DFT results

(111)-oriented polar orthorhombic ZrO2 (space group Pca2_1) between short-circuited (0001)-oriented ruthenium electrodes, 6 cation planes thick, hcp Ru strained to fit the film, abrupt single-domain model, polarization counted from cubic fluorite, polarized from bottom to top, with one O vacancy just under cation plane 2 from the bottom (by its place in the cubic fluorite), on a site that is threefold in the bulk, one per 46 Å², neutral cell, planes counted from the interface that the polarization points away from; r2SCAN+rVV10 (remark: not checked against measurements; the defect may be spread over several sites); band shift due to the defect at cation plane 1, relative to EF: -0.07 eV; band shift due to the defect at cation plane 2, relative to EF: -0.03 eV; band shift due to the defect at cation plane 3, relative to EF: -0.07 eV; band shift due to the defect at cation plane 4, relative to EF: -0.03 eV; band shift due to the defect at cation plane 5, relative to EF: -0.01 eV; band shift due to the defect at cation plane 6, relative to EF: 0.00 eV